Calculated properties

DD-RSH-CAM gives Ba on the In site (BaIn) in ZnInGaO4 (IGZO) [R3m] (remark: a lower state may be missing; this method missed its lab check on levels) a zero phonon line (electron capture at charge 0) of 2.86 eV, a relaxation energy (electron capture at charge 0) of 1.08 eV, a mean phonon energy (electron capture at charge 0) of 44 meV, a lower bound on the Huang Rhys factor (electron capture at charge 0) of 24.5, a classical barrier to nonradiative capture (electron capture at charge 0) of 0.73 eV and an emission peak if radiative (electron capture at charge 0) of 1.78 eV.